DFT results

DD-PBE0 on HSE06 geometries predicts that a N-on-O substitution in IGZO (InGaZnO₄) (P2/m) (Ga and Zn arranged in rows, defect charge 0, total spin 1/2, O position surrounded by 2 Ga and 2 Zn at an average distance of 2.03 Å, approximate point group Cs) has a total spin population on the Ga atoms of -0.01 electrons, a total spin population on the In atoms of 0.00 electrons, a total spin population on the N atoms of 0.84 electrons, a total spin population on the O atoms of 0.15 electrons and a total spin population on the Zn atoms of 0.02 electrons.